Simulation summary

| compound | system | method | remark | stable charge with the Fermi level at the VBM of amorphous HfO2 [e] | stable charge with the Fermi level at the CBM of amorphous HfO2 [e] |
|---|---|---|---|---|---|
| substitutional Ti on an Hf site near the amorphous HfO₂/amorphous SiO₂ interface | 0.4 Å into the amorphous HfO2 from interface 2, at a site bonded to 7 O | HISS | one site in one model; shallow levels aren't counted; includes a wider rearrangement of the stack | 0.00 | -4 |